Compound & Space group & Case & Theory & Remark & Result \\
\hline
TiN & #225 & Ar$_{i}$ migration, at rest Ar takes a site of N and pushes that atom out, under 1 bar of Ar, as if the solution stayed dilute and no compound formed & r2SCAN + harmonic transition-state theory & not checked against measurements; the small cell strains the interstitial, raising its energy; the small cell strains the saddle, raising its energy & log₁₀[Φ/(atoms m⁻¹ s⁻¹)] at 100 °C -205.9; log₁₀[Φ/(atoms m⁻¹ s⁻¹)] at 400 °C -107.3; log₁₀[Φ/(atoms m⁻¹ s⁻¹)] at 800 °C -61.6 \\
InGaZnO$_{4}$ in the amorphous phase & - & O atom (bonded to 2 In and 2 Zn; 2.65 Å from the defect) at an O vacancy holding one H (charge -1; as H on metal; the missing O was bonded to 1 In, 2 Ga and 1 Zn; nearest metals Ga at 2.0 Å, Zn at 2.0 Å, Ga at 2.2 Å, In at 2.4 Å and Zn at 3.3 Å) & HSE06 on r2SCAN geometries & such values missed their lab check; a learned potential made the glass; it may ionize in a larger cell; metals trap two of the electrons, and in HSE06 such forms are almost never as stable as charge +1 & ¹⁷O QCC (C_Q) -2.85 MHz \\
cation-codoped polar orthorhombic Hf$_{0.5}$Zr$_{0.5}$O$_{2}$ containing La (12.5% of cation sites) and Nb (12.5% of cation sites) & - & 0 GPa, one Hf$_{12}$Zr$_{12}$La$_{4}$Nb$_{4}$O$_{64}$ quasirandom supercell, spatially uniform +P to −P switching, tetragonal pathway & HSE06 on r2SCAN+rVV10 geometries & - & theoretical band gap (at the transition state) 4.71 eV \\
gaseous SiHMe2 & - & name: hydridodimethylsilicon & ωB97M-V without VV10//ωB97X-D3(BJ) & - & dipole moment μ 0.85 D \\
the reaction CH2CHCC* → CHCHCC* + H* on Al-terminated Al3Ta(110) & - & - & harmonic transition-state theory on RPBE//rev-vdW-DF2 & - & log10 of the forward rate constant in s⁻¹ at 200 °C 2.2; log10 of the forward rate constant in s⁻¹ at 300 °C 4.2; log10 of the forward rate constant in s⁻¹ at 400 °C 5.6; log10 of the reverse reaction rate per site in s⁻¹ at unit coverages and 300 °C 7.5 \\
CoSi$_{2}$(111) without adsorbates, its outer trilayer consisting of one Co plane between two Si planes & - & C atom (bonded to 2 H, N and C; one of 4 alike) of intact adsorbed Zr(NEtMe)4, 0.91 nm⁻² coverage & r2SCAN ΔSCF on r2SCAN+rVV10 geometries & its lab check passed, but had no case like this & carbon 1s electron binding energy below the Fermi level after calibration against a single experimental peak 285.65 eV \\
regular Hf atom (as a self-trapping site) near the interface of amorphous HfO2 on amorphous SiO2 & - & 1.7 Å deep in the a-HfO$_{2}$ layer measured from interface 1, bonded to 6 O & hybrid DFT (HSE06) & one site in one model; the glass itself may hold the carrier; this method missed its lab check & Fermi level above the amorphous SiO$_{2}$ VBM at which charge states -1 and -2 have equal formation energy 6.30 eV; separation between the amorphous SiO$_{2}$ conduction-band edge and the -1/-2 trap level, E$_{C}$ − E$_{t}$ 1.17 eV \\
Cu & #225 & substrate-free layer, 0.25 nm thick, parallel to the (110) plane, 2 ML, T = 300 K, I ∥ [001] & PBEsol on rescaled r2SCAN geometries & not checked against measurements & conductance per unit width in the ballistic limit 4.44 G₀/nm; ballistic conductance per unit cross-sectional area 1.37 ×10¹⁵ S/m²; specific ballistic conductance (G/A) divided by its bulk value 1.22; σ/σ$_{bulk}$ in the constant relaxation time approximation with τ = τ$_{bulk}$ 1.19 \\
surface-fluorinated wurtzite ZnO(10$\bar{1}$0), θ(F) = 11.9 nm⁻² & - & reaction Zn* + 2 F* + en(g) → Zn vacancy + ZnF2(en)(g) (en = ethylenediamine) at a top Zn atom (originally bonded to 4 F and 1 O), 1.34 nm² surface cell & ωB97M-V//r2SCAN+rVV10 & not checked against measurements; the surface is metastable, as it has a lower form & overall reaction energy per removed atom 1.04 eV \\
amorphous ternary oxide containing indium and gallium in a mole ratio of 1 to 5 & - & In atom (neighbours O at 2.00, 2.02, 2.13, 2.22, 2.55 and 2.57 Å; nearest metal Ga at 3.17 Å), undefected host, quenched structure no. 2 & LAK ΔSCF on r2SCAN geometries & not checked against measurements; a learned potential made the glass & In 3d core-level binding energy shift relative to the In average in the defect-free film 0.07 eV \\
Si$_{3}$Ge (P-4m2) doped with tin to 3.8×10²⁰ cm⁻³ (3.12% of the germanium sites) & - & ordered alloy, neutral dopants in a periodic supercell, undoped r2SCAN lattice parameters, without SOC & LAK on r2SCAN geometries & not checked against measurements & doped-to-undoped conduction band velocity ratio at the filling level for one electron per dopant, corrected for supercell band folding 1; spectral weight of the unfolded conduction band at the level corresponding to one electron per dopant 100 %; projection of the conduction band onto Sn atoms at the Fermi energy for one electron per dopant atom 1.3 %; percentage contribution of the replaced atom to the undoped conduction band, at the level it would fill to if each dopant gave one electron 1.3 % \\
second intermediate in the aqueous cleavage of the Si-Ge bond of SiH(GeH3)2-GeH3 (a cluster model of SiGe) by F⁻ & - & 3 further explicit waters, etchant at 1 mol/L, associative path; at this point: with the bond broken and a new group on the center & B3LYP-D4/C-PCM & - & internuclear distance of the scissile Si–Ge bond to the leaving group 3.756 Å; new Si–F bond length 1.675 Å; angle between the newly bound group and the leaving group at the reaction center 172 ° \\
ZB GaAs & - & Ir at an interstitial site, spin magnetic moments of 1 and 2 μB in charge states +2 and +1, respectively & HISS & the spin is unsure; such values missed their lab check & vertical emission energy for recombination of a conduction band electron with the defect in charge state +2 1.42 eV; Franck-Condon photoionization energy for electron release from charge +1 1.69 eV; vertical photoionization energy for hole emission from charge state +2 0.30 eV \\
β-Si$_{3}$N$_{4}$(0001) with 6.0 OH/nm² and 6.0 NH/nm² & - & reaction O-H* + Ru(EtCp)2 → O-Ru(EtCp)* + EtCpH (Ru(EtCp)2 = bis(ethylcyclopentadienyl)ruthenium), 1.50 nm² supercell & r2SCAN+rVV10 & the slab has a lower form & d$_{TS}$(H–C) of the bond formed in the reaction 1.11 Å; d$_{TS}$(Ru–O) of the bond formed in the reaction 3.04 Å; d$_{TS}$(O–H) of the bond cleaved in the reaction 2.07 Å; smallest of the 5 scissile ruthenium–carbon bond distances at the transition state 2.18 Å; longest ruthenium–carbon distance in the transition state among the 5 such bonds broken in the reaction 2.48 Å; lower bound on ν$_{imag}$ of the transition state 93 cm-1 \\
monoclinic ZrO$_{2}$ & - & C–vacancy defect pair (C$_{O}$–V$_{O}$), charge +1, spin 1/2, on the O site with 4 Zr at a mean 2.21 Å and the O site with 3 Zr at a mean 2.09 Å, about C1 symmetry, nucleus: Zr with 5 O at 2.05 to 2.18 Å and 1 C at 2.18 Å, 2.18 Å from the atom with the most spin & r2SCAN on HSE06 geometries & this charge is never the stable one & ⁹¹Zr quadrupole coupling constant C$_{Q}$ -41.0 MHz; net spin within the atom's Voronoi cell 0.025 electrons \\
clean Si(001) (2×1) with two atomic layers of Ge on top & - & reaction Ge2H6(g) → GeH3* + GeH3* (dissociative adsorption; the two halves go to facing atoms of two dimer rows) at whichever two nearby dimer atoms give the lowest path (bare Ge and bare Ge), 2.36 nm² surface cell & rev-vdW-DF2//r2SCAN+rVV10 & not checked against measurements & pre-reaction adsorption energy, negative when bound -0.52 eV; energy of reaction, from isolated reactants to product -1.12 eV; reaction energy at the most stable site found, from separated reactants to product -1.61 eV \\
Mo$_{3}$Al (110) & #223 & outer planes as cut: Al2/Mo2/Mo2/Mo2 at depths of 0.0/0.9/1.8/2.6 Å & r2SCAN+rVV10//rev-vdW-DF2 & not checked against measurements & surface formation energy (at mid-range chemical potentials) 2.78 J/m^2 \\
pristine W(110) compared with an amorphous Si$_{3}$N$_{4}$ surface carrying 4.3 NH$_{2}$ and 4.3 NH groups per nm² & - & initial uptake of MoCl5 after the inhibitor benzaldehyde (100 Pa; a full layer wherever it stays), precursor partial pressure 10 Pa & transition-state theory on optB88-vdW//r2SCAN+rVV10 (no better than guessing on published processes) & r2SCAN+rVV10 missed its lab check on sticking probabilities; first steps on ideal surfaces, not a film's selectivity; one patch of a glass that a learned potential made; the limits are for a further step that takes 1 s or no time; the slab has a lower form; this approach missed its lab check on selectivity; uptake on Si3N4 may be too high; uptake on W(110) may be too high & lower bound on log10(r$_{uptake}$ on W(110) / r$_{uptake}$ on Si$_{3}$N$_{4}$) at 400 °C -3.8; lower bound on log10(r$_{uptake}$ on W(110) / r$_{uptake}$ on Si$_{3}$N$_{4}$) at 550 °C -5.9; upper bound on log10 of the uptake-rate ratio, W(110) to Si$_{3}$N$_{4}$, at 400 °C -0.2; upper bound on log10 of the uptake-rate ratio, W(110) to Si$_{3}$N$_{4}$, at 550 °C -0.4 \\
periodic anatase TiO$_{2}$/SnO$_{2}$ (001) heterostructure & - & 3 and 1 cation planes in turn, stress-free, space group P-4m2, the ideal anatase cell's axes a ≤ b, single domain at 0 K and fixed strain & DFT (PBEsol) & the same calculation in r2SCAN+rVV10 missed its lab check & average total (electronic + ionic) dielectric constant 51.0; static k value (out of plane) 18.7; total (electronic + ionic) dielectric constant along a 67.2; total (electronic + ionic) dielectric constant along b 67.2; ε$_{c}$(0) 18.7 \\
gas-phase reaction SiBr2(CH3)2 → SiBr(CH3)2 + Br & - & - & a collision-limit estimate on CCSD(T)//PBE0-D3(BJ) with Lindemann falloff & not checked against measurements & upper bound on the rate constant as log10(k/s⁻¹), 300 °C, 100 Pa N$_{2}$ -19.4 \\
amorphous SiO$_{2}$ with 1.4 free OH groups per nm² & - & one impact of a neutral 50 eV Ar atom, incident at 30° from the normal, on a line that passes 1.84 Å from O 1.0 Å below the top and 1.53 Å from O 2.8 Å below the top, slab at 0 K, depths below the host's highest atom, negative above it & r2SCAN molecular dynamics & the slab is thin for this impact; one trajectory, not a mean; a learned potential made the glass & depth of the impinging particle after 130.6 fs of simulation time 10.03 Å \\
isolated neutral Zn–Re atom pair & - & lowest-energy state found, with respect to the isolated atoms & scalar-relativistic LDA & not checked against measurements; lacks spin-orbit coupling, which matters here & interatomic potential energy U(r) at r = 1.6 Å 10.43 eV; interatomic potential energy U(r) at r = 1.8 Å 3.918 eV; interatomic potential energy U(r) at r = 2 Å 1.336 eV; interatomic potential energy U(r) at r = 2.2 Å 0.135 eV; interatomic potential energy U(r) at r = 2.4 Å -0.376 eV; interatomic potential energy U(r) at r = 2.6 Å -0.516 eV \\
single-layer MoS$_{2}$ with an amorphous HfO$_{2}$ overlayer & - & Hf atom (bonded to 5 O at 1.96 to 2.11 Å; 3.3 Å from the defect's centre; 2.1 Å into the amorphous HfO2 from the interface) at an O dangling bond (backed by one Hf) (charge +1; 2.4 Å into the amorphous HfO2 from the interface) in a stack & r2SCAN ΔSCF on HSE06+D3(BJ) geometries & atoms' shifts narrowly missed their lab check; one small model of the interface; atoms move off their sites; the frozen core made Hf's shifts 21% too large in test molecules & XPS binding-energy shift of Hf 4f from the same atom's defect-free value 0.04 eV \\
gaseous (CH2SiH2)3⁺ & - & doublet, cation of: 1,3,5-trisilacyclohexane & ωB97X-D3(BJ) & - & zero-point energy correction 3.594 eV \\